DFT results

We ran PBEsol on a substitutional Be impurity at the Ti site (BeTi) in cubic titanium carbide (remark: it may have changed its form; not checked against measurements) and found that its formation energy shift under -2% in-plane biaxial strain on (001) is -176 meV.